Simulation summary

| formula | symmetry | system | theory | isomeric shift of iridium referred to Ir metal [mm/s] |
|---|---|---|---|---|
| Y₆IrSe₅ | C2/m, No. 12 | 193Ir Mössbauer spectrum | r2SCAN meta-GGA | 3.34 |
| TiIr4Al3 | I4/mmm | 193Ir Mössbauer spectrum | r2SCAN meta-GGA | 0.03 |
| Rh4IrGa5 | P4/mmm | 193Ir Mössbauer spectrum | r2SCAN meta-GGA | -1.26 |
| Y3IrPtAgIn3 | P-6 | 193Ir Mössbauer spectrum | r2SCAN meta-GGA | 1.09 |
| CoNi4Ir | P-1 | 193Ir Mössbauer spectrum | r2SCAN meta-GGA | 0.90 |
| Mg₂Ir | I4/mmm, No. 139 | 193Ir Mössbauer spectrum | r2SCAN meta-GGA | -0.26 |
| La2IrAl3 | P63/mmc | 193Ir Mössbauer spectrum | r2SCAN meta-GGA | 0.29 |
| Fe₃Ir | Pmmn, No. 59 | 193Ir Mössbauer spectrum | r2SCAN meta-GGA | 1.26 |
| EuPaIr₂ | Pmmn, No. 59 | 193Ir Mössbauer spectrum | r2SCAN meta-GGA | 2.77 |
| Rh3Ir | Cmmm | 193Ir Mössbauer spectrum | r2SCAN meta-GGA | 0.66 |
| Sr₄Fe₃IrSi₄ | Pm, No. 6 | 193Ir Mössbauer spectrum | r²SCAN+rVV10 | 0.50 |
| CsTlIrF₆ | P312, No. 149 | 193Ir Mössbauer spectrum | r2SCAN meta-GGA | -1.85 |
| Y₂IrPt₃Ga₄ | P4̄m2, No. 115 | 193Ir Mössbauer spectrum | r2SCAN meta-GGA | -0.34 |
| MnRh₆Ir | P4/mmm, No. 123 | 193Ir Mössbauer spectrum | r2SCAN meta-GGA | 0.79 |
| Ca2IrB | R3m | 193Ir Mössbauer spectrum | r²SCAN+rVV10 | 2.19 |
| Ni₇Ir₂Cu₂ | P1̄, No. 2 | 193Ir Mössbauer spectrum | r2SCAN meta-GGA | 0.78 |